{"compound": "Sn8AuIn", "space_group": "C222", "method": "LDA", "ΔEf [eV/atom]": -0.04}
{"compound": "Ni2Co2FeAl3", "space_group": "I4mm", "method": "SevenNet-l3i5 (machine-learned potential)", "ΔEf [eV/atom]": -0.49}
{"compound": "Hf2Zr3Si2N3", "space_group": "Immm", "method": "PET-MAD-S 1.6 (machine-learned potential)", "ΔEf [eV/atom]": -1.15}
{"compound": "ordered Sc0.8Ga0.2N", "space_group": "C2/m", "method": "PET-OMat-S (machine-learned potential)", "ΔEf [eV/atom]": -1.56}
{"compound": "MoReS2Se2", "space_group": "C2/m", "method": "GGA-PBEsol", "remark": "doubtful: it includes the strain energy of another functional's geometry", "ΔEf [eV/atom]": -0.55}
{"compound": "PbSb2O6-type calcium metaantimonate", "space_group": "P-31m", "method": "r2SCAN+D3(BJ)", "ΔEf [eV/atom]": -2.18}
{"compound": "Bi4Sb4Te11Se", "space_group": "Pm", "method": "PBE+D3(BJ)", "ΔEf [eV/atom]": -0.18}
{"compound": "SrTiNi2Sb2", "space_group": "R3m", "method": "GGA-PBE", "ΔEf [eV/atom]": -0.60}
{"compound": "AgSb2AlSe5", "space_group": "P3m1", "method": "optB88-vdW", "remark": "doubtful: it includes the strain energy of another functional's geometry", "ΔEf [eV/atom]": -0.34}
{"compound": "rock-salt germanium carbide", "space_group": "Fm-3m", "method": "GGA-PBEsol", "ΔEf [eV/atom]": 1.15}
{"compound": "Sn2AuIrZr2", "space_group": "R3m", "method": "MACE-MPA-0 (machine-learned potential)", "ΔEf [eV/atom]": -0.66}
{"compound": "pyrite iridium oxide", "method": "GGA-PBEsol", "ΔEf [eV/atom]": -0.81, "measured": "IrO2 (tetragonal, P42/mnm): formation enthalpy -249.4 kJ/mol (298 K)"}
{"compound": "MoSeTe", "space_group": "Pnma", "system": "sheet, 1 layer", "method": "LDA", "ΔEf [eV/atom]": -0.30}
{"compound": "WMo2NbSe8", "space_group": "Pmm2", "method": "r2SCAN+D3(BJ)", "ΔEf [eV/atom]": -0.77}
{"compound": "In3AlAsSb3", "space_group": "R3m", "method": "PET-OMAD-S+D3(BJ) (machine-learned potential)", "ΔEf [eV/atom]": -0.03}
{"compound": "NiCuAl", "space_group": "Imm2", "method": "GGA-PBEsol", "remark": "doubtful: it includes the strain energy of another functional's geometry", "ΔEf [eV/atom]": -0.33}
{"compound": "SnSiGeC", "space_group": "Imm2", "method": "GGA-PBEsol", "remark": "doubtful: it includes the strain energy of another functional's geometry", "ΔEf [eV/atom]": 0.37}
{"compound": "PtTiSi", "space_group": "Pnma", "method": "r2SCAN+SOC", "remark": "doubtful: it includes the strain energy of another functional's geometry", "ΔEf [eV/atom]": -1.06}
{"compound": "TiHfS2Se2", "space_group": "P2/m", "system": "isolated sheet, 1L", "method": "PBE+D3(BJ)", "ΔEf [eV/atom]": -1.26}
{"compound": "Mn2Sb (dimanganese antimonide)", "space_group": "P4/nmm", "method": "GGA-PBEsol", "remark": "not the ground state", "ΔEf [eV/atom]": 0.12, "measured": "formation enthalpy -7.8 kcal/mol (298 K)"}
{"compound": "ZrHfSeS3", "system": "isolated sheet", "method": "PET-OMAD-S (machine-learned potential)", "ΔEf [eV/atom]": -1.52}
{"compound": "AlAg2Mg", "space_group": "Fm-3m", "method": "PBE+D3(BJ)", "remark": "doubtful: it includes the strain energy of another functional's geometry", "ΔEf [eV/atom]": -0.19}
{"compound": "ZrP2 (zirconium diphosphide)", "space_group": "Pnma", "method": "PET-MAD-S 1.6 (machine-learned potential)", "ΔEf [eV/atom]": -1.09}
{"compound": "HfZr3C2Si2", "space_group": "Pm", "method": "GGA-PBE", "remark": "doubtful: it includes the strain energy of another functional's geometry", "ΔEf [eV/atom]": -0.45}